| Crystal | Symmetry | Functional | Remark | Energy of formation [eV/atom] |
|---|---|---|---|---|
| Ga2Al2PSb3 | Cm | OFR2 | doubtful: it includes the strain energy of another functional's geometry | -0.25 |